- tetragonal Y2Ir3AuSi4 (P-4m2): r²SCAN absorption cross section per unit volume of a small sphere in water from 400 to 700 nm 24 μm²/μm³, absorption cross section per unit volume of a small sphere in water from 700 to 1350 nm 5.7 μm²/μm³
- cubic YRhPdSn (F-43m): r²SCAN absorption cross section per unit volume of a small sphere in water from 400 to 700 nm 21 μm²/μm³, absorption cross section per unit volume of a small sphere in water from 700 to 1350 nm 7.6 μm²/μm³
- Ti3Fe4Zn (P4/mmm): r²SCAN absorption cross section per unit volume of a small sphere in water from 400 to 700 nm 13 μm²/μm³, absorption cross section per unit volume of a small sphere in water from 700 to 1350 nm 6.3 μm²/μm³
- cubic Laves phase HoIr2: r²SCAN absorption cross section per unit volume of a small sphere in water from 400 to 700 nm 11 μm²/μm³, absorption cross section per unit volume of a small sphere in water from 700 to 1350 nm 3.2 μm²/μm³
- orthorhombic Y2Mg3Ni2 (Cmmm): r²SCAN absorption cross section per unit volume of a small sphere in water from 400 to 700 nm 19 μm²/μm³, absorption cross section per unit volume of a small sphere in water from 700 to 1350 nm 4.1 μm²/μm³
- monoclinic Mg8In2Ga (C2/m): r²SCAN absorption cross section per unit volume of a small sphere in water from 400 to 700 nm 5.7 μm²/μm³, absorption cross section per unit volume of a small sphere in water from 700 to 1350 nm 1.5 μm²/μm³
- Ca2Cu3ZnP4 (P-4m2): r²SCAN absorption cross section per unit volume of a small sphere in water from 400 to 700 nm 11 μm²/μm³, absorption cross section per unit volume of a small sphere in water from 700 to 1350 nm 9.9 μm²/μm³
- orthorhombic Au2PbP2 (Cmcm): r²SCAN absorption cross section per unit volume of a small sphere in water from 400 to 700 nm 19 μm²/μm³, absorption cross section per unit volume of a small sphere in water from 700 to 1350 nm 7.6 μm²/μm³
- tetragonal Y2RuPdC (P4/mmm): r²SCAN absorption cross section per unit volume of a small sphere in water from 400 to 700 nm 23 μm²/μm³, absorption cross section per unit volume of a small sphere in water from 700 to 1350 nm 8.1 μm²/μm³
- MgZn2-type TmOs2: r²SCAN absorption cross section per unit volume of a small sphere in water from 400 to 700 nm 11 μm²/μm³, absorption cross section per unit volume of a small sphere in water from 700 to 1350 nm 3.8 μm²/μm³
- La2MgPd3Ge4 (P-4m2): r²SCAN absorption cross section per unit volume of a small sphere in water from 400 to 700 nm 19 μm²/μm³, absorption cross section per unit volume of a small sphere in water from 700 to 1350 nm 8.0 μm²/μm³
- Nb4GaSi (P4/mcc): r²SCAN absorption cross section per unit volume of a small sphere in water from 400 to 700 nm 12 μm²/μm³, absorption cross section per unit volume of a small sphere in water from 700 to 1350 nm 4.1 μm²/μm³
- tetragonal La5Ni2As (I4/mcm): r²SCAN absorption cross section per unit volume of a small sphere in water from 400 to 700 nm 19 μm²/μm³, absorption cross section per unit volume of a small sphere in water from 700 to 1350 nm 5.8 μm²/μm³
- rhombohedral CaSc2MgAu4 (R-3m): r²SCAN absorption cross section per unit volume of a small sphere in water from 400 to 700 nm 28 μm²/μm³, absorption cross section per unit volume of a small sphere in water from 700 to 1350 nm 5.4 μm²/μm³
- rhombohedral Y2PdTe (R3m): r2SCAN+rVV10 absorption cross section per unit volume of a small sphere in water from 400 to 700 nm 17 μm²/μm³, absorption cross section per unit volume of a small sphere in water from 700 to 1350 nm 8.0 μm²/μm³
- La2IrPt3Al4 (P-4m2): r²SCAN absorption cross section per unit volume of a small sphere in water from 400 to 700 nm 21 μm²/μm³, absorption cross section per unit volume of a small sphere in water from 700 to 1350 nm 5.6 μm²/μm³
- TiMo2NiP4 (P-3m1): r²SCAN absorption cross section per unit volume of a small sphere in water from 400 to 700 nm 12 μm²/μm³, absorption cross section per unit volume of a small sphere in water from 700 to 1350 nm 5.0 μm²/μm³
- tetragonal Hf8RhPd3 (P4/mmm): r²SCAN absorption cross section per unit volume of a small sphere in water from 400 to 700 nm 14 μm²/μm³, absorption cross section per unit volume of a small sphere in water from 700 to 1350 nm 5.2 μm²/μm³
- tetragonal ScPSe (P4/nmm): r²SCAN absorption cross section per unit volume of a small sphere in water from 400 to 700 nm 14 μm²/μm³, absorption cross section per unit volume of a small sphere in water from 700 to 1350 nm 6.3 μm²/μm³
- hexagonal Nb2Cu3Zn (P6_3/mmc): r²SCAN absorption cross section per unit volume of a small sphere in water from 400 to 700 nm 14 μm²/μm³, absorption cross section per unit volume of a small sphere in water from 700 to 1350 nm 3.8 μm²/μm³
- orthorhombic TaPtTe5 (Cmcm): r2SCAN+rVV10 absorption cross section per unit volume of a small sphere in water from 400 to 700 nm 14 μm²/μm³, absorption cross section per unit volume of a small sphere in water from 700 to 1350 nm 5.5 μm²/μm³
- Bi3Ni18AsS16 (I4/mmm): r²SCAN absorption cross section per unit volume of a small sphere in water from 400 to 700 nm 19 μm²/μm³, absorption cross section per unit volume of a small sphere in water from 700 to 1350 nm 5.4 μm²/μm³
- Mg2Rh12B7 (P-6): r²SCAN absorption cross section per unit volume of a small sphere in water from 400 to 700 nm 15 μm²/μm³, absorption cross section per unit volume of a small sphere in water from 700 to 1350 nm 3.9 μm²/μm³
- hexagonal FeZn3 (P6_3/mmc): r²SCAN absorption cross section per unit volume of a small sphere in water from 400 to 700 nm 13 μm²/μm³, absorption cross section per unit volume of a small sphere in water from 700 to 1350 nm 4.6 μm²/μm³